Simulation summary

rhombohedral Rb2TeCl3Br3 [R3m] (+4.5% uniaxial deformation along [11-20]) was studied in DFT-PBE (remark: doubtful), where its electron effective mass equals 0.49 electron masses. Within DFT-PBEsol, SrMnBi2 [I-4m2] (+2.25% uniaxial strain along [110], other dimensions held) is found to have a mean distance to the nearest neighbour of 3.053 Å, a shortest distance from Mn to its first shell of neighbours of 2.792 Å and a longest distance from Mn to its first shell of neighbours of 2.792 Å. A sheet of Bi2Te3 (+0.75% in-plane biaxial strain) was studied in DFT (LDA), where its lowest optical phonon at the zone centre (negative if imaginary) equals 40.47 cm⁻¹. Within RPBE, cubic Li2CuBi [Fm-3m] is found to have a calculated band gap of 0.0 eV. tetragonal Nb2Se5 [I4/mmm] (external pressure of 7.5 GPa) was studied in DFT (r2SCAN), where its density of states within about 0.2 eV of the Fermi level equals 0.641 states/eV per atom. A sheet of ordered TiSe1.5S0.5 (+4.5% in-plane biaxial strain) was studied in hybrid DFT (HSE06), where its calculated smallest direct gap equals 1.754 eV. Within DFT (LDA), BaCl2 [P-62m] (-1% uniaxial strain along [11-20]) is found to have a calculated band gap of 4.3 eV. Pd2RuNiGe2 [P-6m2] was studied in DFT (LDA), where its calculated band gap equals 0.0 eV.